Relaxed structures from a DFT study of these cases:
- B on Si's site with added H near the interface of SiO2 on Si0.75Ge0.25(001) strained to Si
- B on Si's site near the interface of SiO2 on Si0.75Ge0.25(001) strained to Si

They can include metastable forms and reference structures, such as a clean host or a free molecule. Learned potentials proposed many of the starting structures, and made any amorphous part.

A periodic cell (BGe20H6O69Si112, charge -1), relaxed in r2SCAN:
208
Lattice="10.8886 0 0 0 10.8886 0 0.5327 0.1803 30.2467" pbc="T T T"
O 2.823 8.2 0.164
O 8.333 2.712 0.262
Si 4.419 4.116 0.646
Si 1.668 7.102 0.615
Si 3.946 9.32 0.645
Si 1.296 1.284 0.724
Si 7.256 1.566 0.778
Si 7.467 7.383 0.779
Si 9.158 9.11 0.765
Si 9.449 3.781 0.853
Si 2.826 5.415 1.86
Si 2.835 0.041 1.988
Si 8.333 5.528 1.989
Si 0.107 8.204 1.988
Si 5.591 8.206 1.96
Si 5.69 2.772 2.071
Si 8.298 10.853 2.113
Si 0.053 2.606 2.192
Si 4.222 1.406 3.347
Si 1.511 4.07 3.335
Si 4.214 6.778 3.277
Si 7.008 4.153 3.417
Si 9.71 6.809 3.405
Si 1.479 9.556 3.365
Si 6.861 9.553 3.43
Si 9.619 1.281 3.539
Si 2.883 2.762 4.735
Si 2.879 8.173 4.675
Si 8.302 8.192 4.741
Si 8.32 2.759 4.803
Ge 0.153 5.409 4.787
Ge 5.543 5.451 4.766
Ge 5.517 10.913 4.814
Ge 0.131 10.824 4.863
Ge 1.523 1.399 6.177
Ge 6.94 1.415 6.202
Si 4.199 4.083 6.181
Si 9.671 4.058 6.208
Ge 1.548 6.837 6.159
Ge 6.947 6.844 6.177
Si 4.16 9.5 6.165
Si 9.617 9.485 6.221
Si 8.312 5.434 7.548
Si 11.019 2.722 7.596
Si 5.558 2.764 7.575
Si 2.884 5.451 7.575
Si 5.541 8.196 7.565
Si 11.009 8.155 7.558
Si 2.847 10.872 7.556
Si 8.301 10.898 7.583
Si 4.191 1.383 8.888
Si 1.518 4.076 8.922
Si 6.959 4.089 8.93
Si 9.658 6.794 8.913
Si 1.48 9.514 8.918
Si 6.923 9.538 8.923
Si 9.643 1.374 8.975
Si 4.209 6.832 8.965
Si 2.889 2.74 10.289
Si 8.312 2.778 10.347
Ge 5.606 5.449 10.339
Ge 11.011 5.408 10.306
Si 2.825 8.193 10.327
Si 8.299 8.166 10.253
Ge 10.99 10.833 10.347
Ge 5.527 10.916 10.29
Ge 1.534 1.373 11.693
Ge 6.894 1.423 11.722
Si 4.226 4.073 11.709
Si 9.611 9.423 11.716
Si 4.166 9.567 11.699
Si 9.647 4.123 11.777
Ge 1.458 6.817 11.752
Ge 7.03 6.82 11.763
Si 5.571 8.24 13.001
Si 8.222 10.815 12.993
Si 11.042 2.731 13.054
Si 2.906 5.434 13.072
Si 2.838 10.886 13.142
Si 5.557 2.805 13.178
Si 10.791 7.97 13.183
Si 8.486 5.587 13.261
Si 9.604 1.292 14.246
Si 1.377 9.4 14.31
Si 1.518 4.099 14.42
Si 4.268 6.894 14.368
Si 6.93 9.479 14.444
Si 7.022 4.181 14.496
B 9.639 6.816 14.481
Si 4.181 1.415 14.553
Si 8.44 8.083 15.647
Si 10.897 10.758 15.585
Si 8.378 2.66 15.7
Ge 10.956 5.565 15.653
Si 2.8 8.168 15.694
Ge 5.77 5.75 15.843
Si 3.009 2.981 15.928
Ge 5.59 10.896 15.883
O 1.05 0.915 16.301
Si 10.089 3.715 16.899
Si 1.758 6.563 17.049
Si 9.407 9.7 17.026
Si 7.3 1.143 17.123
Si 4.19 4.607 17.055
Si 3.978 9.597 17.09
Si 0.785 2.071 17.406
O 2.315 2.633 17.441
Ge 7.019 7.201 17.425
O 2.964 5.578 17.589
O 8.333 10.834 17.587
H 3.066 10.521 17.826
O 4.997 3.972 18.33
H 9.655 4.052 18.269
O 6.8 1.993 18.436
O 1.09 7.196 18.401
O 9.97 8.947 18.384
Si 5.41 8.561 18.572
O 11.133 1.308 18.736
Si 6.309 3.4 19.072
O 7.535 4.468 19.126
Si 10.624 7.661 19.13
O 9.594 6.401 19.2
Si 8.002 6.025 19.34
O 5.972 9.861 19.444
O 4.843 7.52 19.735
Si 10.882 1.279 20.321
O 5.835 3.12 20.583
O 11.046 8.147 20.623
O 9.298 1.217 20.718
O 0.646 2.622 20.912
O 7.734 6.323 20.941
Si 5.636 10.423 20.926
O 0.665 10.802 20.904
O 4.634 0.8 20.983
O 3.245 2.982 21.231
Si 4.594 7.673 21.331
Si 4.707 2.354 21.435
O 1.582 4.982 21.631
Si 10.913 9.459 21.551
O 7.013 10.925 21.591
O 3.065 7.259 21.665
O 4.922 9.211 21.746
Si 8.577 0.267 21.825
Si 1.771 3.361 21.788
O 9.329 9.722 21.808
O 5.536 6.702 22.212
Si 7.03 6.12 22.384
Si 2.341 6.097 22.522
O 6.988 4.562 22.857
O 5.205 2.535 22.973
O 0.758 9.206 22.964
O 8.753 0.943 23.279
O 1.524 2.844 23.298
O 3.47 5.268 23.339
O 1.362 6.748 23.625
O 7.746 6.963 23.577
Si 6.201 3.505 23.807
H 1.985 3.258 24.034
Si 0.674 8.113 24.144
O 10.041 7.777 24.499
Si 8.095 1.213 24.72
O 7.208 2.565 24.653
O 5.335 4.358 24.881
Si 3.923 5.132 24.872
Si 8.601 7.232 24.922
O 7.189 10.814 25.158
O 2.748 4.23 25.546
O 1.393 8.687 25.456
O 4.061 6.584 25.554
O 9.321 1.459 25.748
O 8.75 5.832 25.743
O 7.951 8.37 25.889
O 5.436 8.845 25.965
H 2.855 10.638 26.126
Si 6.886 9.566 26.156
O 0.762 2.707 26.397
Si 4.538 7.672 26.655
Si 2.148 9.465 26.653
Si 2.04 3.587 26.85
Si 10.156 2.252 26.874
O 9.358 3.628 27.22
Si 8.978 5.21 27.222
O 3.232 8.406 27.276
O 3.126 2.638 27.574
O 5.302 4.164 27.653
O 6.935 10.191 27.659
O 1.633 4.801 27.827
O 5.389 6.847 27.772
O 1.071 9.965 27.758
O 10.19 6.047 27.932
O 5.376 1.455 27.975
O 7.605 5.392 28.048
O 10.346 1.203 28.102
Si 4.578 2.833 28.254
Si 6.024 5.462 28.335
Si 6.162 0.243 28.73
Si 0.583 5.547 28.801
Si 11.027 10.784 28.799
O 9.926 9.768 29.43
O 1.384 6.75 29.525
O 5.11 10.206 29.545
H 7.719 7.329 29.589
O 7.227 0.952 29.708
O 4.433 3.13 29.84
O 10.914 4.47 29.858
O 5.777 5.373 29.94
H 2.361 2.432 30.008
O 0.996 0.362 30.081

A periodic cell (BGe20H6O69Si112, net moment 1 μB), relaxed in r2SCAN:
208
Lattice="10.8886 0 0 0 10.8886 0 0.5327 0.1803 30.2467" pbc="T T T"
O 2.823 8.198 0.166
O 8.335 2.71 0.262
Si 4.419 4.115 0.632
Si 1.667 7.1 0.604
Si 3.947 9.32 0.635
Si 1.294 1.278 0.71
Si 7.257 1.563 0.767
Si 9.453 3.779 0.843
Si 7.465 7.377 0.769
Si 9.155 9.107 0.753
Si 2.828 5.413 1.854
Si 2.835 0.039 1.981
Si 8.333 5.525 1.983
Si 0.105 8.203 1.981
Si 5.592 8.204 1.952
Si 5.689 2.77 2.062
Si 8.3 10.85 2.107
Si 0.059 2.605 2.184
Si 4.223 1.404 3.336
Si 1.513 4.069 3.325
Si 4.214 6.777 3.266
Si 7.007 4.151 3.406
Si 9.71 6.807 3.395
Si 1.479 9.554 3.354
Si 6.861 9.551 3.42
Si 9.621 1.281 3.526
Si 2.883 2.76 4.73
Si 2.88 8.171 4.671
Si 8.303 8.19 4.737
Si 8.319 2.757 4.797
Ge 0.154 5.408 4.779
Ge 5.543 5.451 4.759
Ge 5.517 10.912 4.806
Ge 0.131 10.822 4.856
Ge 1.548 6.833 6.149
Ge 1.523 1.395 6.168
Ge 6.94 1.411 6.192
Si 4.201 4.083 6.169
Si 9.672 4.057 6.197
Ge 6.946 6.841 6.168
Si 4.162 9.501 6.155
Si 9.619 9.485 6.212
Si 8.314 5.431 7.546
Si 11.019 2.721 7.594
Si 5.559 2.763 7.573
Si 2.885 5.448 7.573
Si 5.542 8.195 7.564
Si 11.012 8.153 7.557
Si 2.849 10.87 7.556
Si 8.301 10.895 7.582
Si 4.19 1.384 8.881
Si 1.52 4.074 8.915
Si 6.96 4.088 8.922
Si 9.658 6.793 8.905
Si 1.482 9.513 8.912
Si 6.923 9.536 8.917
Si 9.643 1.373 8.968
Si 4.208 6.831 8.957
Si 2.889 2.739 10.296
Ge 5.607 5.449 10.342
Ge 11.012 5.408 10.311
Si 2.827 8.19 10.333
Si 8.299 8.162 10.258
Ge 10.992 10.833 10.35
Ge 5.528 10.915 10.294
Si 8.31 2.776 10.353
Ge 1.533 1.372 11.692
Ge 6.891 1.424 11.722
Si 4.228 4.073 11.707
Si 9.613 9.423 11.712
Si 4.166 9.567 11.697
Si 9.646 4.123 11.772
Ge 1.46 6.815 11.751
Ge 7.029 6.818 11.762
Si 5.572 8.239 13.015
Si 8.222 10.813 13.001
Si 11.043 2.731 13.067
Si 2.907 5.433 13.085
Si 5.557 2.807 13.191
Si 10.791 7.97 13.194
Si 2.838 10.885 13.152
Si 8.485 5.585 13.275
Si 9.599 1.296 14.248
Si 1.379 9.4 14.314
Si 1.519 4.099 14.427
Si 4.266 6.894 14.376
Si 7.02 4.182 14.507
B 9.639 6.815 14.48
Si 6.932 9.479 14.452
Si 4.179 1.415 14.557
Si 10.895 10.76 15.592
Si 8.38 2.66 15.715
Ge 10.956 5.566 15.668
Si 8.442 8.081 15.662
Si 2.801 8.17 15.707
Si 3.011 2.981 15.943
Ge 5.77 5.756 15.859
Ge 5.59 10.898 15.892
O 1.046 0.93 16.287
Si 10.089 3.717 16.914
Si 9.41 9.7 17.042
Si 7.299 1.143 17.137
Si 4.191 4.608 17.072
Si 1.758 6.567 17.066
Si 3.98 9.599 17.099
Si 0.784 2.068 17.416
O 2.315 2.631 17.447
Ge 7.023 7.201 17.439
O 2.963 5.578 17.595
O 8.331 10.832 17.59
H 3.065 10.526 17.823
O 5 3.971 18.339
H 9.658 4.056 18.282
O 6.798 1.994 18.443
O 1.091 7.201 18.412
O 9.974 8.947 18.393
Si 5.412 8.566 18.587
O 11.127 1.29 18.73
Si 6.312 3.401 19.087
O 7.539 4.469 19.122
Si 10.625 7.664 19.148
O 9.595 6.403 19.201
Si 8.008 6.021 19.354
O 5.969 9.872 19.443
O 4.845 7.521 19.738
Si 10.886 1.279 20.322
O 5.842 3.122 20.595
O 11.045 8.151 20.636
O 9.303 1.221 20.718
O 0.657 2.63 20.882
O 7.735 6.32 20.946
Si 5.637 10.43 20.933
O 0.671 10.805 20.908
O 4.636 0.805 20.987
O 3.249 2.991 21.226
Si 4.594 7.675 21.338
Si 4.706 2.359 21.445
O 1.583 4.989 21.619
Si 10.917 9.466 21.565
O 7.018 10.93 21.587
O 3.064 7.265 21.664
O 4.928 9.213 21.746
Si 8.58 0.276 21.831
Si 1.772 3.369 21.776
O 9.334 9.732 21.817
O 5.536 6.701 22.212
Si 7.029 6.118 22.393
Si 2.338 6.1 22.519
O 6.989 4.561 22.861
O 5.2 2.539 22.982
O 0.765 9.213 22.974
O 8.75 0.959 23.281
O 1.512 2.845 23.281
O 3.468 5.271 23.335
O 1.358 6.749 23.621
O 7.747 6.966 23.578
Si 6.199 3.508 23.816
H 1.972 3.254 24.021
Si 0.676 8.113 24.149
O 10.041 7.781 24.5
Si 8.09 1.216 24.723
O 7.201 2.567 24.665
O 5.334 4.369 24.884
Si 3.918 5.134 24.869
Si 8.603 7.233 24.923
O 7.186 10.812 25.152
O 2.746 4.223 25.539
O 1.396 8.678 25.465
O 4.045 6.584 25.558
O 8.751 5.831 25.741
O 9.314 1.454 25.756
O 7.951 8.368 25.892
O 5.434 8.842 25.957
Si 6.884 9.563 26.148
H 2.851 10.641 26.126
O 0.759 2.702 26.392
Si 4.535 7.673 26.651
Si 2.151 9.466 26.654
Si 2.037 3.583 26.84
Si 10.154 2.251 26.873
O 9.361 3.629 27.224
Si 8.977 5.21 27.218
O 3.237 8.413 27.284
O 3.122 2.636 27.573
O 5.299 4.164 27.652
O 6.932 10.188 27.653
O 1.632 4.797 27.82
O 5.388 6.849 27.769
O 1.075 9.963 27.764
O 10.186 6.048 27.935
O 5.376 1.456 27.973
O 7.605 5.391 28.049
O 10.348 1.207 28.108
Si 4.575 2.833 28.246
Si 6.023 5.463 28.326
Si 6.161 0.242 28.719
Si 0.584 5.546 28.79
Si 11.025 10.782 28.794
O 9.92 9.766 29.424
O 1.385 6.747 29.519
O 5.11 10.207 29.543
H 7.716 7.322 29.581
O 7.227 0.945 29.706
O 4.429 3.128 29.837
O 10.921 4.471 29.857
O 5.776 5.375 29.936
H 2.359 2.419 29.988
O 0.982 0.351 30.092

A periodic cell (BGe20H6O69Si112, charge +1), relaxed in r2SCAN:
208
Lattice="10.8886 0 0 0 10.8886 0 0.5327 0.1803 30.2467" pbc="T T T"
O 2.826 8.195 0.168
O 8.341 2.705 0.263
Si 4.42 4.113 0.617
Si 1.668 7.097 0.591
Si 3.951 9.318 0.624
Si 1.292 1.269 0.696
Si 9.153 9.101 0.738
Si 7.26 1.559 0.754
Si 9.461 3.776 0.833
Si 7.465 7.368 0.757
Si 2.832 5.41 1.85
Si 5.596 8.198 1.945
Si 2.837 0.035 1.975
Si 8.335 5.52 1.977
Si 0.104 8.201 1.973
Si 5.69 2.766 2.053
Si 8.304 10.844 2.101
Si 0.069 2.601 2.177
Si 4.225 1.401 3.324
Si 1.517 4.067 3.316
Si 4.215 6.774 3.255
Si 1.481 9.55 3.342
Si 7.008 4.145 3.394
Si 9.712 6.804 3.384
Si 6.864 9.546 3.41
Si 9.626 1.278 3.512
Si 2.886 2.755 4.728
Si 2.882 8.167 4.669
Si 8.306 8.185 4.735
Si 8.321 2.753 4.793
Ge 0.158 5.405 4.773
Ge 5.547 5.449 4.753
Ge 5.52 10.909 4.8
Ge 0.134 10.818 4.851
Ge 1.55 6.827 6.141
Si 4.166 9.499 6.146
Ge 1.524 1.39 6.16
Ge 6.942 1.404 6.184
Si 4.206 4.08 6.159
Si 9.676 4.054 6.186
Ge 6.947 6.837 6.161
Si 9.623 9.483 6.204
Si 8.317 5.426 7.546
Si 11.021 2.717 7.593
Si 5.563 2.758 7.573
Si 2.889 5.442 7.573
Si 11.018 8.149 7.557
Si 5.544 8.192 7.564
Si 2.853 10.865 7.557
Si 8.304 10.89 7.582
Si 4.19 1.385 8.877
Si 1.522 4.071 8.909
Si 6.961 4.086 8.918
Si 9.658 6.792 8.898
Si 1.484 9.511 8.909
Si 6.923 9.534 8.913
Si 9.642 1.372 8.962
Si 4.208 6.83 8.951
Si 2.891 2.737 10.303
Ge 5.609 5.447 10.346
Ge 11.015 5.407 10.314
Si 2.829 8.186 10.339
Si 8.301 8.158 10.263
Ge 5.531 10.914 10.3
Si 8.311 2.772 10.36
Ge 10.995 10.832 10.352
Ge 1.529 1.372 11.691
Ge 6.887 1.427 11.725
Si 4.227 4.075 11.706
Si 9.613 9.426 11.71
Si 4.166 9.568 11.696
Si 9.644 4.126 11.77
Ge 1.458 6.815 11.75
Ge 7.027 6.816 11.761
Si 5.573 8.238 13.028
Si 8.222 10.811 13.009
Si 11.044 2.73 13.079
Si 2.906 5.432 13.095
Si 5.556 2.809 13.202
Si 10.791 7.97 13.202
Si 2.837 10.884 13.159
Si 8.485 5.582 13.288
Si 9.589 1.307 14.252
Si 1.374 9.406 14.316
Si 1.514 4.104 14.432
Si 4.259 6.897 14.382
Si 7.015 4.187 14.516
B 9.635 6.818 14.479
Si 6.93 9.483 14.459
Si 4.173 1.419 14.561
Si 10.889 10.766 15.599
Si 8.376 2.665 15.731
Ge 10.952 5.568 15.683
Si 8.441 8.081 15.676
Si 2.796 8.176 15.718
Ge 5.767 5.764 15.872
Ge 5.586 10.902 15.901
Si 3.009 2.985 15.955
O 1.039 0.944 16.277
Si 10.086 3.721 16.929
Si 4.188 4.613 17.088
Si 1.754 6.575 17.08
Si 3.977 9.605 17.106
Si 9.408 9.704 17.058
Si 7.292 1.147 17.151
Si 0.781 2.066 17.427
O 2.312 2.632 17.452
Ge 7.023 7.204 17.45
O 2.958 5.583 17.6
O 8.322 10.832 17.593
H 3.059 10.534 17.824
O 4.999 3.976 18.346
H 9.66 4.062 18.298
O 6.791 1.999 18.45
O 1.088 7.211 18.42
O 9.974 8.954 18.402
Si 5.41 8.574 18.6
O 11.121 1.274 18.725
Si 6.31 3.406 19.101
O 7.538 4.472 19.117
O 9.593 6.41 19.2
Si 10.624 7.671 19.164
Si 8.01 6.021 19.366
O 5.963 9.884 19.442
O 4.847 7.525 19.741
Si 10.888 1.279 20.325
O 5.843 3.129 20.605
O 11.043 8.157 20.647
O 9.306 1.227 20.719
O 0.666 2.638 20.857
Si 5.637 10.438 20.94
O 0.675 10.808 20.912
O 4.635 0.813 20.99
O 7.735 6.32 20.951
O 3.252 3 21.228
Si 4.595 7.679 21.345
Si 4.705 2.364 21.456
O 1.583 4.997 21.612
Si 10.92 9.474 21.578
O 7.021 10.937 21.583
O 3.064 7.269 21.663
O 4.931 9.217 21.746
Si 8.582 0.284 21.836
Si 1.77 3.376 21.768
O 9.337 9.74 21.825
O 5.538 6.703 22.214
Si 7.03 6.118 22.401
Si 2.338 6.103 22.517
O 6.991 4.561 22.865
O 5.2 2.542 22.991
O 0.77 9.219 22.983
O 8.747 0.972 23.282
O 1.495 2.848 23.268
O 3.469 5.272 23.33
O 1.36 6.752 23.621
O 7.751 6.969 23.579
Si 6.2 3.511 23.824
H 1.958 3.245 24.012
Si 0.68 8.114 24.154
O 10.045 7.782 24.504
Si 8.086 1.218 24.726
O 7.199 2.57 24.677
O 5.335 4.379 24.887
Si 3.914 5.135 24.865
Si 8.607 7.234 24.924
O 7.184 10.81 25.147
O 2.746 4.215 25.53
O 1.399 8.676 25.472
O 4.033 6.583 25.561
O 8.752 5.829 25.741
O 9.308 1.447 25.764
O 7.954 8.367 25.894
O 5.435 8.838 25.948
Si 6.884 9.559 26.139
H 2.853 10.645 26.126
O 0.758 2.695 26.385
Si 4.535 7.673 26.646
Si 2.157 9.467 26.655
Si 2.035 3.577 26.829
Si 10.155 2.248 26.87
O 9.367 3.628 27.229
Si 8.977 5.207 27.215
O 3.245 8.419 27.289
O 3.117 2.632 27.571
O 5.295 4.163 27.65
O 6.931 10.183 27.648
O 1.629 4.793 27.809
O 5.39 6.849 27.766
O 1.085 9.963 27.772
O 10.181 6.048 27.94
O 5.376 1.457 27.971
O 7.606 5.385 28.049
O 10.353 1.209 28.113
Si 4.571 2.831 28.237
Si 6.023 5.463 28.316
Si 6.162 0.24 28.707
Si 0.585 5.543 28.778
Si 11.024 10.779 28.788
O 9.915 9.759 29.414
O 1.39 6.743 29.512
O 5.113 10.209 29.541
H 7.715 7.31 29.571
O 7.229 0.941 29.7
O 4.424 3.124 29.833
O 10.933 4.472 29.858
O 5.775 5.375 29.931
H 2.357 2.399 29.965
O 0.964 0.338 30.107

A periodic cell (BGe20H6O69Si112, charge -1), relaxed in HSE06:
208
Lattice="10.8886 0 0 0 10.8886 0 0.5327 0.1803 30.2467" pbc="T T T"
O 2.829 8.189 0.189
O 8.328 2.71 0.289
Si 1.675 7.092 0.633
Si 1.298 1.271 0.732
Si 4.424 4.122 0.651
Si 3.949 9.311 0.666
Si 7.254 1.56 0.793
Si 7.476 7.378 0.805
Si 9.167 9.109 0.781
Si 9.446 3.775 0.874
Si 2.837 5.414 1.877
Si 2.827 0.025 2.003
Si 8.334 5.521 2.012
Si 0.109 8.193 2
Si 5.596 8.199 1.975
Si 5.685 2.765 2.075
Si 8.299 10.847 2.124
Si 0.057 2.596 2.198
Si 1.515 4.062 3.338
Si 4.216 6.775 3.291
Si 4.216 1.4 3.351
Si 7.003 4.145 3.425
Si 9.71 6.804 3.416
Si 1.478 9.542 3.379
Si 6.862 9.548 3.438
Si 9.62 1.276 3.546
Si 2.881 2.756 4.739
Si 2.88 8.165 4.685
Si 8.302 8.188 4.745
Si 8.318 2.753 4.804
Ge 0.156 5.4 4.79
Ge 5.541 5.444 4.774
Ge 5.514 10.908 4.816
Ge 0.127 10.815 4.868
Ge 1.521 1.393 6.18
Ge 6.938 1.408 6.203
Si 4.195 4.076 6.185
Si 9.668 4.051 6.209
Ge 1.548 6.828 6.164
Ge 6.945 6.838 6.181
Si 4.158 9.495 6.169
Si 9.612 9.479 6.226
Si 8.312 5.426 7.547
Si 11.014 2.716 7.595
Si 5.555 2.758 7.573
Si 2.882 5.442 7.578
Si 11.005 8.148 7.557
Si 5.537 8.191 7.566
Si 2.845 10.865 7.557
Si 8.297 10.891 7.584
Si 4.187 1.379 8.883
Si 1.514 4.069 8.918
Si 6.957 4.082 8.924
Si 9.654 6.789 8.909
Si 1.477 9.507 8.913
Si 6.92 9.532 8.92
Si 9.637 1.369 8.973
Si 4.204 6.828 8.963
Si 8.295 8.159 10.245
Si 2.885 2.734 10.28
Si 8.307 2.773 10.341
Ge 5.603 5.443 10.331
Ge 11.008 5.404 10.301
Si 2.82 8.187 10.321
Ge 10.986 10.826 10.339
Ge 5.523 10.911 10.284
Ge 1.53 1.367 11.683
Ge 6.89 1.418 11.719
Si 4.22 4.066 11.697
Ge 1.453 6.813 11.749
Si 9.606 9.415 11.706
Si 4.158 9.563 11.688
Si 9.639 4.12 11.767
Ge 7.026 6.815 11.755
Si 11.035 2.727 13.036
Si 5.562 8.235 12.986
Si 8.219 10.805 12.982
Si 2.904 5.426 13.06
Si 2.832 10.879 13.132
Si 5.547 2.802 13.167
Si 8.481 5.583 13.25
Si 10.782 7.967 13.175
Si 9.604 1.287 14.226
Si 1.371 9.398 14.3
Si 1.51 4.093 14.4
Si 4.261 6.89 14.352
Si 6.92 9.47 14.427
Si 4.171 1.41 14.539
Si 7.014 4.177 14.477
B 9.629 6.812 14.466
Ge 10.947 5.564 15.62
Si 8.424 8.071 15.627
Si 10.887 10.755 15.57
Si 8.371 2.653 15.668
Si 2.796 8.161 15.678
Ge 5.764 5.749 15.826
Si 2.993 2.975 15.909
Ge 5.582 10.888 15.863
O 1.028 0.896 16.317
Si 10.078 3.713 16.861
Si 4.178 4.601 17.032
Si 1.748 6.554 17.024
Si 9.389 9.691 16.994
Si 7.294 1.141 17.095
Si 3.975 9.588 17.075
Si 0.771 2.076 17.394
O 2.3 2.632 17.415
Ge 7.01 7.194 17.417
O 2.953 5.571 17.56
O 8.324 10.831 17.553
H 3.062 10.511 17.804
H 9.631 4.064 18.223
O 4.994 3.97 18.3
O 9.957 8.932 18.343
O 6.796 2.001 18.4
O 1.073 7.187 18.371
Si 5.401 8.559 18.567
O 11.118 1.353 18.743
Si 6.3 3.398 19.048
O 7.524 4.465 19.117
Si 10.614 7.661 19.103
O 9.585 6.403 19.195
Si 7.999 6.017 19.336
O 5.954 9.862 19.434
O 4.841 7.524 19.734
Si 10.875 1.3 20.325
O 5.816 3.108 20.552
O 11.044 8.168 20.584
O 9.296 1.234 20.731
O 0.639 2.633 20.929
O 7.739 6.304 20.938
Si 5.63 10.421 20.917
O 0.658 10.816 20.888
O 4.627 0.794 20.98
O 3.236 2.976 21.234
Si 4.602 7.675 21.329
Si 4.699 2.349 21.421
Si 10.908 9.469 21.522
O 1.589 4.983 21.647
O 7.012 10.923 21.569
O 3.079 7.253 21.667
O 4.924 9.213 21.742
Si 8.571 0.266 21.818
Si 1.771 3.364 21.799
O 9.326 9.727 21.78
O 5.555 6.717 22.209
Si 7.041 6.119 22.384
Si 2.345 6.104 22.529
O 6.976 4.566 22.862
O 0.746 9.211 22.936
O 5.207 2.534 22.951
O 8.738 0.915 23.283
O 1.528 2.845 23.307
O 3.468 5.281 23.354
O 1.362 6.769 23.617
O 7.771 6.95 23.574
Si 6.192 3.498 23.798
H 1.973 3.267 24.044
Si 0.675 8.134 24.129
O 10.049 7.796 24.506
O 7.2 2.556 24.635
Si 8.089 1.21 24.719
O 5.317 4.33 24.879
Si 3.92 5.124 24.881
Si 8.614 7.24 24.922
O 7.183 10.82 25.181
O 1.404 8.726 25.427
O 2.736 4.238 25.558
O 4.08 6.569 25.566
O 9.318 1.474 25.736
O 8.773 5.849 25.754
O 7.949 8.378 25.878
O 5.438 8.837 25.983
Si 6.884 9.566 26.167
H 2.866 10.649 26.156
O 0.766 2.7 26.408
Si 2.148 9.47 26.649
Si 4.538 7.663 26.664
Si 10.155 2.25 26.869
Si 2.039 3.584 26.859
O 9.365 3.631 27.215
Si 8.988 5.213 27.226
O 3.222 8.394 27.261
O 3.136 2.645 27.576
O 5.323 4.154 27.664
O 6.924 10.187 27.671
O 1.626 4.783 27.846
O 5.38 6.837 27.785
O 1.062 9.951 27.753
O 5.37 1.451 28.007
O 7.61 5.4 28.041
O 10.196 6.038 27.951
O 10.336 1.186 28.084
Si 4.582 2.836 28.265
Si 6.032 5.458 28.341
Si 6.16 0.237 28.75
Si 0.584 5.536 28.821
Si 11.027 10.778 28.793
O 9.938 9.767 29.449
O 1.395 6.727 29.547
H 7.734 7.315 29.618
O 5.118 10.201 29.574
O 7.227 0.945 29.724
O 4.421 3.152 29.844
O 10.907 4.47 29.881
O 5.792 5.367 29.945
H 2.401 2.419 30.042
O 1.002 0.377 30.059
